Simulation summary

Within hybrid DFT (HSE06), Ir5Pt3 (space group P4/mmm) (at 5 GPa) is found to have a theoretical E_gap of 0.00 eV.
Within TASK, InHBrI (space group R3m) (on the lattice of YHBrI) is found to have a theoretical E_gap of 0.24 eV.